DFT results

When a neutral germanium-on-silicon antisite defect (site 1 of 4) in trigonal Sn₅Ge₃Si₄ (#156) (36-atom cell, from the pure elements) is calculated with GGA-PBEsol, the formation energy E_f is -0.12 eV. When a neutral tellurium-on-zinc antisite defect (next to 2 S and 2 Te) in orthorhombic Zn₃STe₂ (#21) (24-atom cell, from the pure elements) is calculated with GGA-PBEsol, the formation energy E_f is 2.00 eV. When a neutral zinc vacancy (site 2 of 3) in monoclinic Cd₃Zn₃S₂Se₄ (#6) (24-atom cell, from the pure elements) is calculated with GGA-PBEsol, the formation energy E_f is 3.26 eV. We ran GGA-PBEsol on a neutral Zn-on-Hf antisite in Hf2VZn (P4/mmm) (32-atom cell, from the pure elements) (remark: doubtful: the cells may be in different spin or electronic states, so their differences needn't come from the stated change) and found that its formation energy E_f is 0.34 eV.